Computed values

OFR2 predicts that a neutral aluminum interstitial in Al4PdIr3La2 (P-4m2, tetragonal) (periodic cell with 40 atoms) has a mean density of states in a window of roughly ±0.4 eV centred on EF of 0.614 states/eV per atom. LDA gives a silicon substitutional on cobalt in CoTa2 (I4/mcm, tetragonal) (1 in every 8 substituted) a mean density of states in a window of roughly ±0.4 eV centred on EF of 0.948 states/eV per atom. r2SCAN predicts that a palladium substitutional on platinum in Pt3NaO4 (Pm-3n, cubic) (1 in every 12 substituted) has a mean density of states in a window of roughly ±0.4 eV centred on EF of 0.201 states/eV per atom. LDA (VWN) predicts that a neutral vacant germanium site in Rh3Mg3Ge (R-3m, rhombohedral) (periodic cell with 28 atoms) has a mean density of states in a window of roughly ±0.4 eV centred on EF of 0.305 states/eV per atom. HSE06 gives Ta5Nb3N12 (Pm) (remark: doubtful: the cells may differ in a second way, such as a distortion that only some of them made, so their differences needn't come from the stated change) a mean density of states in a window of roughly ±0.4 eV centred on EF of 0.188 states/eV per atom. optPBE-vdW gives PdCoCaGe2 (I-4m2, tetragonal) a mean density of states in a window of roughly ±0.4 eV centred on EF of 0.616 states/eV per atom, a DOS spin polarization near EF of -2.35 % and a maximum local spin moment of 0.787 μB. PBEsol predicts that SrCaSi4 (I-4m2) has a mean density of states in a window of roughly ±0.4 eV centred on EF of 0.283 states/eV per atom. PBEsol predicts that a silicon substitutional on germanium in Ti5GeSb2 (C2/c, monoclinic) (1 in every 4 substituted) has a mean density of states in a window of roughly ±0.4 eV centred on EF of 0.871 states/eV per atom. PBEsol gives Al3NiHf2 (P63/mmc, hexagonal) a mean density of states in a window of roughly ±0.4 eV centred on EF of 0.831 states/eV per atom. PBEsol gives a chlorine substitutional on oxygen in VOF2 (P21/c, monoclinic) (1 in every 8 substituted) a mean density of states in a window of roughly ±0.4 eV centred on EF of 0.270 states/eV per atom, a DOS spin polarization near EF of 97.87 %, a total magnetic moment per cell of 9 μB and a maximum local spin moment of 1.307 μB. vdW-DF3-opt2 predicts that ZnPd4Sr2Si3 (P-4m2, tetragonal) has a mean density of states in a window of roughly ±0.4 eV centred on EF of 0.516 states/eV per atom. r²SCAN-L gives Ni4PtFe3 (I4/mmm, tetragonal) a mean density of states in a window of roughly ±0.4 eV centred on EF of 0.744 states/eV per atom, a DOS spin polarization near EF of -59.66 % and a maximum local spin moment of 2.876 μB.